We ran PBEsol on substitutional yttrium on the indium site (YIn) in InP (neutral charge state) and found that its Y–P distance to the 4 nearest P neighbors is 2.67 Å and its stretching force constant between yttrium and each of its 4 nearest phosphorus atoms is 6.3 eV/Å². We ran PBEsol on Y on Ga's site in zinc-blende GaP [F-43m] (neutral) (remark: from a small supercell, whose images affect the defect strongly) and found that its Y–P distance to the 4 nearest P neighbors is 2.62 Å and its stretching force constant between yttrium and each of its 4 nearest phosphorus atoms is 7.8 eV/Å².